Within r2SCAN+SOC, YAg2InO4 (space group P-3m1) is found to have a r2SCAN gap with the coupling of 1.15 eV.